DFT results

Compound; Symmetry; Case; Functional; Remark; Result
amorphous HfO2 with 6.7 OH per nm²; -; Ta atom (bonded to 5 Cl, and to O of the surface) of intact adsorbed TaCl5, coverage 0.84 per nm²; HSE06 ΔSCF on r2SCAN+rVV10 geometries; "its lab check passed, but had no case like this; one small patch, and a learned potential made the glass; its calibration, in a metal, may not carry over; a bond of the surface opens; less sure for a transition metal in a compound"; Ta 4f7/2 XPS peak position on a binding-energy scale zeroed at the adsorbate-free surface's vacuum level and calibrated with one measured line 31.25 eV
PH3 adsorbed on fluorinated α-Al2O3(0001), with 15.3 bridging F per nm²; -; coverage 0.73 per nm², intact; HSE06-D3//r2SCAN+rVV10; not checked against measurements; ΔE_ads (negative means binding) -0.21 eV
amorphous phase of In-Ga-Zn-O with 1:3:2 cation stoichiometry; -; "O atom (bonded to 2 Ga and 1 Zn; 2.90 Å from the defect) at interstitial H (charge -1; as a hydroxyl; nearest metals Ga at 2.4 Å, Zn at 2.6 Å, In at 3.0 Å, Ga at 3.1 Å and Zn at 3.3 Å)"; LAK on r2SCAN geometries; "such values missed their lab check; a learned potential made the glass; metals trap two of the electrons, and in HSE06 such forms are almost never as stable as charge +1; includes a lasting rearrangement of the glass"; nuclear quadrupole coupling constant C_Q of ¹⁷O 4.84 MHz
low quartz (silica); -; hydrogen interstitial complexed with the fluorine interstitial (H_{i}–F_{i}), μ_tot(q = +1) = 1 μB, μ_tot(q = 0) = 0 μB, q = 0 in a metastable atomic configuration; DD-r2SCAN + one-dimensional multiphonon theory with HSE06 coupling; "from an extrapolated curve; such values missed their lab check badly, and real capture can be far faster"; hole trapping cross-section at 300 K, direct multiphonon mechanism, trap charge 0 before capture 5e-15 cm²
O vacancy close to the interface between Al2O3 and the cation-terminated (001) surface of In0.5Ga0.5As; -; 1.0 Å into the amorphous Al2O3 from interface 1, the upper cation-terminated (001) face of In0.5Ga0.5As against Al2O3, total charge +1, reaction: H in the O vacancy → the vacancy + H on a nearby anion; r2SCAN + harmonic transition-state theory; "one path at one site in one model; only H's modes are counted; no tunnelling; not checked against measurements"; "kH/kD for the forward reaction at 125 °C 2.0; kH/kD for the forward reaction at 400 °C 1.6; kr,H/kr,D at 125 °C 3.9; kr,H/kr,D at 400 °C 2.4"
B-tantalum pentoxide; No. 15; manganese substituting for tantalum (MnTa); r2SCAN with HSE06 band edges; this method missed its lab check on levels; "ZPL (h⁺ capture at q = -2) 2.89 eV; reorganization energy for hole capture by the q = -2 defect 0.94 eV; average phonon energy ⟨ħω⟩ for hole trapping at a defect of charge -2 82 meV; Huang–Rhys factor (lower bound) for hole capture in the -2 charge state 11.4; classical activation energy for non-radiative capture of a hole by the defect with charge -2 1.01 eV; luminescence band width at 300 K for capture of a hole by the defect with charge -2 0.68 eV"
the 180° domain wall on (10-10) in wurtzite AlN; -; the zigzag inversion boundary IDB*; r2SCAN+rVV10; -; "mean Al bond length inside a domain 1.889 Å; Al mean bond length (domain wall) 1.883 Å; mean Al bond length at the transition state for domain-wall motion 1.875 Å"
Si(100)-(2×1), with one Cl on each dimer atom; -; "etch step Cl(g) → Cl (on the site's own Si), with the surface's Ge-Si (the named bond) parted (the first reaction of Cl• near the Si-Ge back bond of (*Ge)(*Si)SiCl2; once the site has reacted with 1 Cl2; Ge in place of one of the site's Si neighbours), 1.18 nm² cell"; r2SCAN+rVV10; "this method missed its lab check on barriers; another bond may react more easily; includes the strain of a crowded layer; semilocal DFT tends to lower or remove radicals' barriers; the path was followed in a higher electronic state; the saddle may be that of another motion; without the halogen atom's spin-orbit coupling"; ETS − E_separated reactants -0.36 eV
elementary step NH2N* + * → NH2* + N* on Ir(211); -; -; optB88-vdW//rev-vdW-DF2; the same calculation in rev-vdW-DF2 missed its lab check; forward barrier Ea,fwd, referenced to the adsorbed reactant 0.57 eV
gas-phase DI channel e⁻ + SiOBr2 → 2e⁻ + SiBr2⁺ + O; -; -; r2SCAN-D4//ωB97X-D3(BJ); not checked against measurements; 0 K thermochemical limit for the reaction 14.59 eV
Ruddlesden-Popper Sr3Ti2O7 with 4 Sr replaced by Ba per 2 formula units; -; lowest arrangement found, stress-free, space group Fmm2, the ideal Ruddlesden-Popper cell's axes a ≤ b, single domain at 0 K and fixed strain; GGA-PBEsol; "the same calculation in r2SCAN+rVV10 missed its lab check; functionals disagree on whether it's polar; seems to include a switch that may be irreversible; the cell is polar, so this may be a frozen ferroelectric's response"; "large-signal permittivity along b over ±1 MV/cm 209; induced polarisation along the b axis at 1 MV/cm, in the stiffer sense 7.84 μC/cm²; ESD at 1 MV/cm along b (stiffer bias polarity) 3.29 J/cm³; change in polarization on applying 1 MV/cm along the softer of the ±b directions 28.92 μC/cm²; energy storage density at 1 MV/cm along b, in the softer direction 3.28 J/cm³"
In-doped wurtzite AlN with In on 8.33% of cation sites; -; (0001) film biaxially strained by 0%, one Al44In4N48 SQS, P reversal in 48 f.u., lowest path found, path unconstrained; r2SCAN+rVV10; -; "V‡ per cation site 21.84 Å³; c/a (TS) 1.632; calculated band-gap energy (at the transition state) 3.74 eV"
elementary step WO2I* + * → WOI* + O* on W(110); -; -; harmonic transition-state theory on rev-vdW-DF2; "this method missed its lab check on barriers; the saddle has no imaginary mode on a rigid slab"; "log10(k1/s⁻¹), forward step, T = 200 °C 8.5; log10(k1/s⁻¹), forward step, T = 300 °C 9.2; log10(k1/s⁻¹), forward step, T = 400 °C 9.7; log10 of the reverse rate constant in s⁻¹ at 300 °C, per site at unit coverages 0.5"
otherwise H-terminated 4H-SiC(000-1) with bilayer steps; -; reaction SiH2Cl2(g) → SiH2Cl* + Cl* (dissociative adsorption) at two neighbouring atoms of a step's edge (bare Si and bare Si), surface supercell of 2.62 nm²; r2SCAN+rVV10; "a structure isn't fully relaxed; its electronic state is in doubt"; ΔZPE of reaction (separated reactants → product) 0.05 eV
bare RuAl(110); -; "surface Al atom (bonded to 6 Ru and 3 Al, and to Ti of the adsorbate; 0.1 Å below the adsorbate-free surface's top heavy atom; one of 2 alike) beside reacted TiCl4 (split into Cl3Ti (on Al and Ru) and Cl (on Al and Ru)), coverage 1.00 per nm²"; RPBE ΔSCF on r2SCAN+rVV10 geometries; "its lab check passed, but had no case like this; other products may be lower"; ΔEB(Al 2p3/2) relative to the substrate line 0.26 eV
pristine Cu(100); -; ordered monolayer of the phosphonic acid C6H7O3P (R-PO(OH)2 → RPO3* + H2, R = phenyl), grafting density 5.26 molecules/nm², 2 per simulation cell; r2SCAN+rVV10 on rev-vdW-DF2 geometries; "this kind of calculation missed its lab check; such changes were mostly too negative"; work function change upon coating 0.02 eV
gas-phase dissociation InH2Ph⁺ → InHPh + H⁺; -; -; ωB97M-V//ωB97X-D3(BJ); not checked against measurements; ΔE_diss(0 K) 8.00 eV
Si vacancy with added H near the interface of HfO2/SiO2 on Si0.75Ge0.25(001) strained to Si; -; 3.1 Å inside Si0.75Ge0.25 from interface 1, the top Si0.75Ge0.25 (001) surface capped by SiO2; HISS; "one site in one model; one charge is only metastable; an unsure charge correction; the same calculation in HSE06 missed its lab check"; "Et − Ev (+1/-4), Si0.75Ge0.25 -0.06 eV; Et − Ev (-2/-3), Si0.75Ge0.25 -2.55 eV"
amorphous phase of In-Ga-Zn-O with 10:1:1 cation stoichiometry; -; "In atom (bonded to 5 O; 2.56 Å from the defect) at an O vacancy (charge +2; the missing O was bonded to 4 In; nearest metals In at 2.2 Å, In at 2.5 Å, In at 2.6 Å, In at 2.6 Å and In at 3.7 Å)"; HSE06 on r2SCAN geometries; "such values missed their lab check, which had only other elements; a learned potential made the glass"; ¹¹⁵In quadrupolar coupling constant C_Q -192 MHz
hydrogen-passivated (2×1) reconstruction of the germanium (001) surface, outside the reaction site; -; "reaction Ge2H6(g) → GeH3* + GeH3* (dissociative adsorption; GeH3 goes to the Sn atom and GeH3 to the Ge atom) at the two atoms of one dimer (bare Ge and bare Sn), surface supercell of 2.56 nm²"; HSE06-D3(BJ)//r2SCAN+rVV10; not checked against measurements; "energy of adsorption before reaction, with negative values for bound states -0.75 eV; reaction energy relative to the separated reactants, product at the best site found -2.07 eV"
lone antimony atom on a free-standing one-layer 1T-PtS2 membrane with one missing S atom in the top face; -; -; HSE06+rVV10 on r2SCAN+rVV10 geometries; "the same calculation in r2SCAN+rVV10 missed its lab check; may not be converged"; "E_sheet + E_free atom − E_sheet+atom at the most stable site 3.79 eV; saddle-point energy for passing through, measured from the free-atom limit -0.55 eV; energy relative to an adatom on the pristine sheet at its deepest site -2.70 eV; relative energy of the pass-through transition state (zero: adatom on pristine sheet) 0.54 eV"
the second transition state in the aqueous cleavage of the Si-N bond of Si(NHSiH3)F2-NHSiH3 (a cluster model of silicon nitride) by HF; -; "3 further explicit waters, etchant at 1 mol/L, associative path; at this point: H transfer"; ωB97M-V/SMD//B3LYP-D4; -; "Si(central)–N(leaving) Wiberg index 0.62; q_IAO(central Si) 1.92 e; IAO partial charge of the leaving nitrogen atom -1.09 e"
aqueous conversion of [Co(C2H4O7P2)(H2O)3]⁻ (octahedral, quintet, ligand bound by 1 alcohol O and 2 phosphoryl O, protonated at phosphoryl O) to [Co(C2H4O7P2)(H2O)4]⁻ (octahedral, singlet, ligand bound by 2 phosphoryl O, protonated at alcohol O); -; "balanced by liquid water; ligand, in any protonation state: 1-hydroxyethane-1,1-diphosphonate"; r2SCAN-D4/SMD//B3LYP-D4 with no outer waters; "not checked against measurements; a ligand is largely a radical, so the oxidation state is only formal"; standard-state Gibbs free energy change (25 °C) -3.0 kJ mol⁻¹
reaction of adsorbed cyclo[C(C(C)(CH3))CHCHC(CH)CHCH] with adsorbed O to adsorbed cyclo[C(C(C)(CH3))CHCHC(C)CHCH] and OH on Ru(10-11); -; -; harmonic transition-state theory on RPBE//rev-vdW-DF2; -; "log10 of the forward rate constant in s⁻¹ at 200 °C, per site at unit coverages 0.2; log10 of the forward rate constant in s⁻¹ at 300 °C, per site at unit coverages 2.4; log10 of the forward rate constant in s⁻¹ at 400 °C, per site at unit coverages 4.0; log10 of the reverse rate constant in s⁻¹ at 300 °C, per site at unit coverages 5.4"
Zr solute atom at the Σ9 (114) symmetric tilt grain boundary about the [1-10] axis in body-centred cubic Mo; -; 1 solute atom per 0.84 nm²; r²SCAN; this method missed its lab check; min E_seg vs. substitutional solute in bulk Mo (E_seg < 0: segregation favored) -1.52 eV
tetragonal barium titanate; -; tantalum substituting for barium (TaBa); DD-RSH-CAM; the perfect host is probably unstable at 0 K; "ZPL (h⁺ capture at q = +2) 3.36 eV; reorganization energy for hole capture by the q = +2 defect 1.28 eV; average phonon energy ⟨ħω⟩ for hole trapping at a defect of charge +2 80 meV; Huang–Rhys factor (lower bound) for hole capture in the +2 charge state 16.0; classical activation energy for non-radiative capture of a hole by the defect with charge +2 0.85 eV; Eem (radiative h⁺ capture, initial charge +2) 2.09 eV"
Nb2PdS6; No. 12; r2SCAN-relaxed structure, b < c < a; LAK + Boltzmann transport with a constant relaxation time; "the same calculation in r2SCAN missed its lab check on Hall coefficients for a constant mean free path; without dispersion, so weakly bound layers or chains may lie too far apart; its Fermi surface is small, so slight doping could change this greatly; it has a gap, or nearly one, in some functional, so may be no metal; the mean Hall coefficient's sign depends on the scattering that is assumed; so anisotropic that a polycrystal's value can lie far from the mean; numerically unsure, as it hardly conducts in one direction"; orientationally averaged weak-field ordinary Hall coefficient at 295 K 260 ×10⁻¹⁰ m³/C
solid Ta(C2H6Te)Cl5 (C2H6Te has SMILES C[Te]C); -; molecular crystal, space group Cmc21, 2 formula units per primitive cell; r2SCAN+rVV10//rev-vdW-DF2; the same calculation in rev-vdW-DF2 missed its lab check on differences between like compounds; "electronic sublimation energy (no vibrational corrections) 107.8 kJ mol⁻¹; Δ_subH at 298 K 102.9 kJ mol⁻¹"
rhodium; No. 225; substitutional Zr on the Rh site at the maximum of the generalized stacking fault energy (GSFE) curve for 1/6[11-2] slip on the (111) plane; r²SCAN; -; "Bader charge of Zr at the site nearest the fault plane 1.72 e; shortest interatomic distance from Zr at the site adjacent to the fault plane (closest site) 2.663 Å; net atomic charge of Zr from Bader analysis, far from the fault 1.72 e; dNN(Zr) far from the fault 2.71 Å; relaxation volume Ω_rel in the bulk-like region distant from the fault 6.2 Å³"
H⁺-consuming complexation of aqueous [Hf(OH)4(H2O)2] by H2PO2⁻ yielding [Hf(H2PO2)(OH)3(H2O)2] and H2O; -; ligand, in any protonation state: hypophosphite; PBE0-D3(BJ)/SMD//B3LYP-D4 with no outer waters and a literature proton hydration energy; not checked against measurements, and ωB97M-V/SMD's mean absolute error on binding constants is 8.1 log units; log_10 K (25 °C) 14.3
a free-standing (0001) film of 4 cation layers cut from wurtzite (P63mc) GaN; -; bare, faces named by its polarization as cut; HSE06 on r2SCAN+rVV10 geometries; "not checked against measurements; the film left that phase as it relaxed, and what it became depends on the search"; "surface excess energy per unit area relative to the parent crystal, averaged over both sides 2.259 J/m^2; formation energy E_f with respect to bulk wurtzite (P63mc) 619.2 meV per cation; vacuum-level shift on going from the negatively to the positively polarised face 0.01 eV"
single N_Si defect 4.4 Å beneath the Si-terminated t-WSi2(112) surface; -; N moves off-site on relaxation; r2SCAN+rVV10 on rescaled rev-vdW-DF2 geometries; the same calculation in rev-vdW-DF2 missed its lab check on pure metals; reaction energy of N-for-Si substitution by NH3 gas, with 3/2 H2(g) and solid Si as by-products 4.30 eV